First-principles data

1. adsorbed RuCl4 on Ru(0001) with preadsorbed NH at 7.9 per nm², 1.02 nm² cell: rev-vdW-DF2 (remark: this method missed its lab check on clean surfaces) chemisorption or physisorption energy (negative if bound) -4.76 eV
2. C6H6/Rh(100) adsorption system: rev-vdW-DF2 (remark: this method missed its lab check) chemisorption or physisorption energy (negative if bound) -2.91 eV, E_f (vs. CH4(g), H2(g)) 3.45 eV
3. H2O2 on Ir(111) in the presence of preadsorbed Cp (1.9 × 10¹⁴ cm⁻²), 1.61 nm² cell: rev-vdW-DF2 (remark: this method missed its lab check on clean surfaces; the layer has a lower arrangement that the search missed) chemisorption or physisorption energy (negative if bound) -0.68 eV